Calculated properties

[transition-state theory with Eckart tunneling on ωB97M-V//ωB97X-D3(BJ)] protonolysis channel of the gas-phase ZrCl4 + HN(CH3)2 reaction leading to Zr(N(CH3)2)Cl3 + HCl (remark: this method missed its lab check on rates): log10 P_rxn (per collision, T = 100 °C, high-pressure limit) = -12.2, log10 P_rxn (per collision, T = 200 °C, high-pressure limit) = -10.5, log10 P_rxn (per collision, T = 300 °C, high-pressure limit) = -9.4, log10 P_rxn (per collision, T = 400 °C, high-pressure limit) = -8.7
[LAK on r2SCAN geometries] amorphous In-Ga mixed oxide with a molar In-to-Ga ratio of 1:5, O atom (neighbours Ga at 1.78 Å (which has 4 O), Ga at 1.79 Å (4 O); 3.26 Å from the defect) at an O vacancy (charge 0; the missing O was bonded to 1 In and 2 Ga; nearest metals Ga at 1.4 Å, In at 2.0 Å, Ga at 2.7 Å, Ga at 2.9 Å and Ga at 3.3 Å) (remark: such values missed their lab check; a learned potential made the glass): electric quadrupole coupling constant C_Q of the O-17 nucleus = 4.92 MHz, quadrupole asymmetry parameter η = 0.69
[PBE0-D3(BJ) on r2SCAN+rVV10 geometries] low-density a-SiO2, reaction Si-O + HCl → Si-Cl + H-O of one molecule with one Si-O bond, site selected as typical, Si–O distance 1.63 Å, first shell of 4 O for the attacked Si and 2 Si for the leaving O, Si–O–Si = 127° (remark: the glass is a bond-switching model): theoretical band gap E_g at Γ of the pristine host (no molecule present) = 8.21 eV, theoretical cell bandgap at the Γ point with the molecule adjacent, prior to reaction = 7.82 eV, theoretical E_g(Γ) at the transition state = 7.62 eV, theoretical supercell band gap at Γ in the product state = 8.13 eV
[RPBE//r2SCAN+rVV10] InN(0001) surface with hydrogen adatoms, reaction GaH(g) → GaH* (adsorption of a growth species), 0.75 ML H coverage, 1.30 nm² surface cell (remark: not checked against measurements): adsorption energy E_ads (negative if bound) = -1.72 eV
[r2SCAN+rVV10] Ta(110) with 0.8×10¹⁴ cm⁻² F adsorbed on the terrace, etch step *TaO + *F → TaOF(g) (the Ta is an adatom, and takes F from the terrace), surface area of 1.23 nm² per cell (remark: not checked against measurements; a higher saddle may lie on the way): activation energy barrier = 0.34 eV, transition-state energy relative to the adsorbed products = 0.69 eV, overall barrier including desorption (largest rise from any state to a later one) = 6.02 eV
[HSE06-D3(BJ) on r2SCAN+rVV10 geometries] GaSe-type AlTe in a parallel bilayer, interlayer slip from the AbbA BccB to the AbbA CaaC stacking, atomic planes listed from the bottom, A/B/C for anions and a/b/c for cations (remark: not checked against measurements): Δ(V_vac,top − V_vac,bottom) = 38.2 mV, switchable 2D polarisation (half the magnitude of the change in vertical dipole per unit area) = 0.169 pC/m
[rev-vdW-DF2] AlHCl2* → AlCl2* + H* on Al/Cu-terminated θ-CuAl2(101) (remark: this method puts whole depositions too far uphill): reaction energy with each species adsorbed separately = -0.14 eV
[collision-limit rate theory on PW6B95-D3(BJ)//ωB97X-D3(BJ)] the gas-phase protolysis In(NH2)F2 + NH3 → In(NH2)2F + HF (remark: the same calculation in ωB97M-V missed its lab check on rates; no saddle was found, and the real rate may be far lower; the pair may be trapped as a complex): log10 of an upper limit on the rate constant (cm³ molecule⁻¹ s⁻¹) at 100 °C in the high-pressure limit = -15.7, log10 of an upper limit on the rate constant (cm³ molecule⁻¹ s⁻¹) at 200 °C in the high-pressure limit = -14.3, log10 of an upper limit on the rate constant (cm³ molecule⁻¹ s⁻¹) at 300 °C in the high-pressure limit = -13.4, log10 of an upper limit on the rate constant (cm³ molecule⁻¹ s⁻¹) at 400 °C in the high-pressure limit = -12.7
[r2SCAN + harmonic transition-state theory] O vacancy near the interface of SiO2 on the polar faces of GaN, 2.8 Å into the amorphous SiO2 from interface 2, the N face, (000-1), of GaN against SiO2, total charge 0, reaction: Si-Si + H2 → Si-H + H-Si (remark: one path at one site in one model; only H's modes are counted; no tunnelling; not checked against measurements): forward H/D kinetic isotope effect at 125 °C = 1.5, forward H/D kinetic isotope effect at 400 °C = 1.7, KIE (k_H/k_D) of the reverse reaction at 125 °C = 2.7, KIE (k_H/k_D) of the reverse reaction at 400 °C = 1.9
[ωB97X-D3(BJ)] encounter complex of RuCl2(CO)2 and HI en route to the oxidative-addition product RuHCl2I(CO)2 in the gas phase, spin multiplicity 1: ΔS with respect to the free reactants at 298 K and 1 bar = -133.9 J/(mol K), total Hirshfeld charge of the reactant 1 fragment = -0.26 e
[r2SCAN] TiSi2 (space group Fddd), freestanding 0.62-nm-thick (010)-oriented thin film, 9-atomic-layer slab, a shortest and c longest, Si termination on both sides, each cut 0.72 Å above the next Ti plane, ordered F overlayer adsorbed on the top side at a coverage of 4.9 atoms nm⁻² (remark: this method missed its lab check on elements' work functions): average work function of the top and bottom surfaces = 5.29 eV
[HSE06] beta-Ga2O3, germanium substitutional on gallium neighboring a nitrogen substitutional on oxygen, charge +1, spin 1/2, on the Ga site with 4 O at a mean 1.84 Å and the O site with 3 Ga at a mean 1.87 Å, about C1 symmetry, nucleus: O with 3 Ga at 1.85 to 1.95 Å, 2.66 Å from the atom with the most spin: isotropic ¹⁷O hyperfine constant A_iso = -22.0 MHz, A_dip(¹⁷O) (A∥ = A_iso + 2A_dip) = -11.1 MHz, quadrupolar coupling constant χ of oxygen-17 = 5.25 MHz, η = 0.08, atomic spin population (Voronoi partitioning) = 0.062 electrons, s-orbital spin population in the atom's PAW sphere = 0.003 electrons
[ωB97M-V/SMD//B3LYP-D4 with 12 explicit outer waters and a learned potential's vibrations] aqueous conversion of [Ce(H2NSO3)(H2O)8]²⁺ (tricapped trigonal prismatic, doublet, ligand bound by 1 sulfuryl O) to [Ce(H2NSO3)(H2O)7]²⁺ (dodecahedral, doublet, ligand bound by 1 sulfuryl O), balanced by liquid water; ligand, in any protonation state: sulfamate (remark: not checked against measurements; unsure by about 10 kJ/mol): standard Gibbs energy change (ΔG°, 25 °C) = 26.0 kJ mol⁻¹
[harmonic transition-state theory on rev-vdW-DF2] Hf(HI)(NH)I2* dissociation into Hf(NH)I2* and HI* on the Hf/N-terminated HfN(100) surface (remark: this method missed its lab check on barriers; freeing the products takes more than this barrier; a reactant or product has no intact minimum): log10 of the forward rate constant in s⁻¹ at 200 °C = 10.5, log10 of the forward rate constant in s⁻¹ at 300 °C = 10.9, log10 of the forward rate constant in s⁻¹ at 400 °C = 11.2
[HSE06] C (space group Fd-3m), Os on C's site, charge -1, spin 1/2, about C3v symmetry, nucleus: C with 4 C at 1.50 to 1.56 Å and 1 Os at 2.49 Å, 2.49 Å from the atom with the most spin, mean of 3 alike: ¹³C hyperfine A-tensor eigenvalue closest to zero = -9.47 MHz, middle principal component of the carbon-13 HFC tensor (ordered by magnitude) = -10.5 MHz, largest-magnitude principal value of the ¹³C hyperfine tensor = -12.1 MHz, core contribution to A_iso(¹³C) = 1.07 MHz
[B2GP-PLYP-D3(BJ)//ωB97X-D3(BJ)] gaseous Fe(C6H6)(C4H6)⁻, doublet, anion of: (benzene)(butadiene)iron (remark: spin-contaminated; the ion is at best metastable): electronic energy of the quartet relative to the doublet = 1.01 eV
[RPBE on rescaled r2SCAN geometries] TaN (space group Fm-3m), free-standing 0.88 nm thick (100) film, 4 atomic layers: density of states at the Fermi level = 0.420 states/(eV atom)
[r2SCAN with a full core hole] a-In–Ga–Zn–O with cation ratio In:Ga:Zn = 1:4:1, O atom (neighbours Ga at 1.87 Å (which has 4 O), Ga at 1.94 Å (6 O), Zn at 1.95 Å (4 O), Zn at 2.39 Å (5 O)), quenched structure 8, no defects, broadening of 1 eV, energy axis shifted so the ZnO peak matches experiment (remark: not checked against measurements; a learned potential made the glass): X-ray absorption cross-section σ at O K-edge peak 1 of 3 = 0.93 Mb, X-ray absorption cross-section σ at the 2nd of 3 O K-edge peaks = 1.16 Mb, O K-edge XANES intensity at the top of peak 3 of 3 (as a cross section) = 1.03 Mb
[r2SCAN] Au at the Σ17 (410)[001] symmetric tilt grain boundary in fcc Cu, substituting for Cu 2.2 Å from the boundary plane, one solute atom per 0.79 nm² (remark: this method missed its lab check): segregation energy relative to a substitutional site in bulk Cu (negative = favorable segregation) = -0.21 eV
[r2SCAN] amorphous Ga-Zn mixed oxide with a molar Ga-to-Zn ratio of 1:2, O atom (bonded to 1 Ga and 2 Zn; 2.79 Å from the defect) at an O vacancy holding one H (charge -1; as H on metal; the missing O was bonded to 1 Ga and 2 Zn; nearest metals Zn at 1.3 Å, Zn at 2.0 Å, Ga at 2.7 Å, Ga at 3.2 Å and Ga at 3.4 Å) (remark: such values missed their lab check; a learned potential made the glass; metals trap two of the electrons, and in HSE06 such forms are almost never as stable as charge +1): electric quadrupole coupling constant C_Q of the O-17 nucleus = 4.59 MHz, quadrupole asymmetry parameter η = 0.51
[PBEsol] Zn-substituted m-phase ZrO2 (P21/c) with a Zn cation fraction of 3.12% and a compensating O-vacancy fraction of 1.56%, polar-phase (001) in-plane lattice, ε_∥ = 0%, this phase in its lowest-energy epitaxial orientation, single quasirandom Zr31ZnO63 supercell (remark: not checked against measurements): energy above the polar Pca2_1 film = -45.9 meV per formula unit
[r2SCAN+rVV10//rev-vdW-DF2] SiBrCH3* dissociation into CH3* and SiBr* on W(110) (remark: the same calculation in rev-vdW-DF2 missed its lab check; the path may rise further; only an estimate, as no saddle converged): activation energy (E_a) relative to the adsorbed reactant state = 0.21 eV
[binary-encounter-Bethe (BEB) theory on G0W0 levels//ωB97X-D3(BJ)] gaseous IrHCl2, name: dichlorohydridoiridium (remark: not checked against measurements): electron-impact total ionization cross section (TICS) at 70 eV = 13.5 Å², electron-impact total ionization cross section (TICS) at 100 eV = 13.0 Å², electron-impact total ionization cross section (TICS) at 200 eV = 10.2 Å², electron-impact total ionization cross section (TICS) at 500 eV = 5.95 Å², electron-impact total ionization cross section (TICS) at 1000 eV = 3.59 Å²
[PBEsol] β-Si3N4(0001) surface terminated with 6.0 NH2 and 6.0 NH per nm², band of the wag of NH2 bonded to Hf and N (mixed with the N-N stretch of NH2 bonded to Hf and N; one mode per cell) at the reacting site after the step N-HfCl3* + N2H4 → N-HfCl2(NHNH2)* + HCl (earlier: HfCl4 binds at N-H and loses Cl as HCl), in-plane cell area of 1.5 nm² (remark: not checked against measurements; the product may have lower forms): infrared intensity I_⊥ (per cell, field perpendicular to the surface plane) = 61 km/mol